r²SCAN+U and HSE06 gives Sr2CoRuO6 in #12 a static k value of 34.6.

r²SCAN+rVV10 gives AgGaGeSe4 in #82 a max. phonon frequency of 292 1/cm, an ωLO,max at Γ of 292 1/cm, an average phonon wavenumber of 150 1/cm, a first-moment Debye temperature of 288 K, a maximum phonon gap width Δω_max of 30 1/cm and a zero-point energy of 28.0 meV/atom.